Ta (tantalum) (No. 229), Os impurity by optB86b-vdW on r2SCAN geometries (remark: the same calculation in r2SCAN missed its lab check on differences between solutes) → equilibrium activation energy for diffusion by the vacancy mechanism, relative to its most stable site 5.04 eV
Al (aluminum) (No. 225), Ir impurity by RPBE on r2SCAN geometries (remark: the same calculation in r2SCAN missed its lab check on differences between solutes) → equilibrium activation energy for diffusion by the vacancy mechanism, relative to its most stable site 1.95 eV
Cu (copper) (No. 225), Sb impurity by r2SCAN meta-GGA (remark: this method missed its lab check on differences between solutes) → equilibrium activation energy for diffusion by the vacancy mechanism, relative to its most stable site 1.62 eV
Os (osmium) (No. 194), Fe impurity by RPBE on r2SCAN geometries (remark: the same calculation in r2SCAN missed its lab check on differences between solutes) → equilibrium activation energy for diffusion by the vacancy mechanism, relative to its most stable site 5.72 eV
Hf (P63/mmc), dissolved Si by RPBE on r2SCAN geometries (remark: the same calculation in r2SCAN missed its lab check on differences between solutes) → equilibrium activation energy for diffusion by the vacancy mechanism, relative to its most stable site 3.06 eV